compound & symmetry & system & method & electron affinity (EA) [eV] & experiment \\
\hline
anatase HfO₂ & - & (110) face, film thickness 4.2 Å & HSE06@PBE & 2.07 & HfO2 (phase not stated): electron affinity 2.5 eV \\
As1 Ga4 P1 Sb2 & Cm, No. 8 & (010) face, film thickness 4.1 Å & GGA-PBEsol & 3.80 & - \\
rhombohedral LiNbO₃ & R3c, No. 161 & (112̄0) face, film thickness 10.1 Å & HSE06@PBE & 3.06 & LiNbO3 (R3c): electron affinity 1.5 eV \\
As1 Ga1 In1 P1 & P3m1, No. 156 & (112̄0) face, film thickness 6.2 Å & GGA-PBE & 4.31 & - \\
Bi2 O2 Te1 & I4/mmm, No. 139 & (101) face, film thickness 7.6 Å & PBEsol+D3(BJ) & 3.07 & - \\
Pb1 Se1 & - & (001) thin film, ~9 Å thick, outermost Pb replaced by Sn & DFT-LDA & 4.32 & - \\
cubic ZrOS & - & (001) face, film thickness 11.5 Å & GGA-PBE & 2.90 & - \\
greenockite (CdS) & - & (112̄0) face, film thickness 6.2 Å & GGA-PBE & 4.00 & CdS (P63mc): electron affinity 4.5 eV (approximate value) \\
wurtzite AlP & P6₃mc, No. 186 & (101̄0) face, film thickness 16.7 Å & GGA-PBE & 3.89 & - \\
Tl2O & - & sheet & r²SCAN & 3.75 & - \\
As1 Ga1 In1 N1 & - & (112̄0) thin film, thickness t ≈ 7 Å (ordered-cell indices), P substitution at the outermost As sites & GGA-PBE & 4.49 & - \\
Al5 Ga1 N6 & P31m, No. 157 & (101̄0) face, film thickness 4.7 Å & HSE06@PBE & 3.10 & - \\
As1 In1 & - & (110) thin film, ~11 Å thick, outermost As replaced by P & GGA-PBEsol & 4.37 & - \\
ZnCl2 & R-3m & sheet, 1 layer & DFT-LDA & 3.68 & - \\
stishovite (SiO₂) & - & (100) face, film thickness 10.5 Å & HSE06@PBE & 3.46 & SiO2 (amorphous): electron affinity 0.9 eV (300 K, approximate) \\
Al1 In1 O3 & R3c, No. 161 & (112̄0) face, film thickness 5.2 Å & PBE+D3 & 5.00 & - \\